{"formula": "Zr3CrAl2C2", "sg": "P3m1, no. 156", "xc": "rSCAN", "net magnetic moment μ [μB/atom]": 0.2}
{"formula": "Ti7W5", "sg": "Cmmm, no. 65", "case": "under biaxial strain of +3% in the (001) plane", "xc": "PET-MAD-S 1.6 (machine-learned potential)", "average volume per atom [Å³ per atom]": 17}
{"formula": "TiCuAgF8", "sg": "P3m1, no. 156", "case": "pressure: 4 GPa", "xc": "GGA-PBEsol", "spin polarisation near the Fermi level [%]": -19.43}
{"formula": "Ru2PO5", "sg": "I41/amd, no. 141", "xc": "r²SCAN", "heat of formation [eV/atom]": -1.5}
{"formula": "B2Al10AsP7Sb4", "sg": "Cm", "xc": "SevenNet-0 (machine-learned potential)", "shear modulus (VRH average) [GPa]": 21.37, "E_VRH [GPa]": 57.85, "Hill-averaged Poisson ratio": 0.353, "isotropic aggregate V_P [km/s]": 5.358, "S-wave velocity of the polycrystalline material [km/s]": 2.550, "Θ_D (elastic) [K]": 302.4}
{"formula": "VIrRhCo", "sg": "Pmmm", "case": "at 2 GPa", "xc": "HSE", "DOS within ~0.2 eV of E_F [states/eV per atom]": 0.338, "average v_F [10⁵ m/s]": 5.726}
{"formula": "Ni7Pb", "sg": "Fm-3m, no. 225", "xc": "PET-OMat-S (machine-learned potential)", "average volume per atom [Å³ per atom]": 12}
{"formula": "MnAg3", "sg": "Pm-3m, no. 221", "xc": "SevenNet-l3i5 (machine-learned potential)", "remark": "not the ground state", "average volume per atom [Å³ per atom]": 17}
{"formula": "FeSbSe", "sg": "P21/c, no. 14", "case": "under biaxial strain of +1.2% in the (001) plane", "xc": "r²SCAN", "longest Fe bond length in the first coordination shell [angstrom]": 2.811, "strain perpendicular to the (001) plane [%]": -0.469}
{"formula": "MgLi2SnS4", "sg": "P-42m, no. 111", "xc": "PET-OMAD-S (machine-learned potential)", "lowest q = 0 optical phonon frequency ν_opt (minus sign if imaginary) [cm-1]": 101.1}
{"formula": "WMoS3Se", "case": "2D sheet, ε_yy = +2%, other strain components zero, y in-plane and ⊥ shortest lattice vector", "xc": "GFN1-xTB (tight binding)", "lowest q = 0 optical phonon frequency ν_opt (minus sign if imaginary) [cm-1]": 102.7}
{"formula": "InAl3As3P", "sg": "Amm2", "case": "+3% shear strain between [100] and [001]", "xc": "PET-OMAD-S (machine-learned potential)", "strain-induced change in total energy [meV per atom]": 2.850, "shear stress σ_s [GPa]": 1.287}
{"formula": "Zr2Ti5C3N4", "sg": "R3m", "case": "-1.2% biaxial strain in the (0001) plane", "xc": "GGA-PBEsol", "DOS within ~0.4 eV of E_F [states/eV per atom]": 0.304, "strain-induced change in total energy [meV per atom]": 5.222, "mean in-plane stress (negative in compression) [GPa]": -6.631}
{"formula": "tetragonal strontium molybdate(VI)", "xc": "HSE", "electron effective mass m* [m_0]": 2.15}
{"formula": "Ag2CdHfSSe3", "sg": "Amm2, no. 38", "xc": "HSE", "calculated lowest direct band-gap energy E_dir [eV]": 1.956}
{"formula": "Ti2NbCo3", "sg": "Amm2, no. 38", "xc": "GGA-PBEsol", "DOS within ~0.2 eV of E_F [states/eV per atom]": 1.321, "spin polarisation near the Fermi level [%]": -28.49, "maximum spin magnetic moment on a single atom [μ_B]": 1.121}
{"formula": "NbVPd10", "sg": "C2/m", "xc": "r²SCAN", "D_calc [g/cm^3]": 11.14, "mean nearest-neighbor separation [angstrom]": 2.721, "a-axis lattice constant [angstrom]": 7.866, "cell length b [angstrom]": 7.871, "c [angstrom]": 6.140, "lattice parameter β (conventional cell) [deg]": 108.7}
{"formula": "MgMnSi", "sg": "P4/nmm, no. 129", "case": "uniaxial [001] strain of +2.4%, laterally clamped", "xc": "GGA-PBEsol", "strain-induced change in total energy [meV per atom]": 4.198, "uniaxial stress σ (positive in tension) [GPa]": 3.745}
{"formula": "NiTi", "sg": "P-3", "case": "+2% biaxial strain in the (0001) plane", "xc": "MEAM (force field)", "remark": "doubtful", "strain-induced change in total energy [meV per atom]": 8.565, "mean in-plane stress (negative in compression) [GPa]": 5.018}
{"formula": "SrCu2O2", "sg": "I41/amd, no. 141", "case": "under biaxial strain of +1.5% in the (110) plane", "xc": "GGA-PBEsol", "remark": "doubtful: two programs disagree under PBEsol", "mean in-plane stress (negative in compression) [GPa]": 1.816}
{"formula": "BeMg3TeS3", "sg": "Amm2", "xc": "GGA-PBEsol", "electron effective mass m* [m_0]": 0.31}
{"formula": "MgTaIr2", "sg": "P4/mmm, no. 123", "xc": "PBEsol+SOC", "DOS within ~0.2 eV of E_F [states/eV per atom]": 0.670, "average v_F [10⁵ m/s]": 4.057}
{"formula": "LaHBrI", "sg": "P-3m1", "xc": "rev-vdW-DF2", "lowest q = 0 optical phonon frequency ν_opt (minus sign if imaginary) [cm-1]": 21.40}
{"formula": "Ag4SnSb", "sg": "P4mm, no. 99", "xc": "SevenNet-l3i5 (machine-learned potential)", "compression modulus [GPa]": 68}
{"formula": "K2CrAs2O8", "sg": "Pba2, no. 32", "xc": "PBE+U", "maximum spin magnetic moment on a single atom [μ_B]": 2.120}
{"formula": "PbSn2ZnSe4", "sg": "P2/m", "xc": "HSE", "calculated bandgap energy [eV]": 0.0}
{"formula": "BaSrLi2Sb2", "sg": "P-3m1, no. 164", "xc": "SCAN", "calculated bandgap energy [eV]": 1.0}
{"formula": "KTlAu2I4", "sg": "I222", "case": "-3.6% biaxial strain in the (010) plane", "xc": "HSE", "remark": "doubtful", "electron effective mass m* [m_0]": 0.66}
{"formula": "Ca3Cu7MgZn", "sg": "R-3m, no. 166", "case": "R-3m configuration, 100% heteroatomic pairs", "xc": "GGA-PBEsol", "DOS within ~0.4 eV of E_F [states/eV per atom]": 0.480, "shear modulus (VRH average) [GPa]": 26.44, "E_VRH [GPa]": 71.01, "largest normal-mode wavenumber at the simulation cell's Brillouin-zone center [cm-1]": 312.0, "energy difference ΔE with respect to the R3m ordered configuration [meV per atom]": 0.522, "Hill-averaged Poisson ratio": 0.343}
{"formula": "RbMg4Sb3", "sg": "P4/mmm, no. 123", "xc": "LDA", "electron effective mass m* [m_0]": 0.31}
{"formula": "Cd3Hg2SSe4", "sg": "R3m, no. 160", "case": "ε_[0001] = -1%, uniaxial", "xc": "r²SCAN", "remark": "doubtful: the gap is so narrow that the bands may be crossed or inverted", "calculated lowest direct band-gap energy E_dir [eV]": 0.107}
{"formula": "Pb4Sn2SeTe5", "sg": "P3m1, no. 156", "xc": "r2SCANh", "calculated lowest direct band-gap energy E_dir [eV]": 0.876}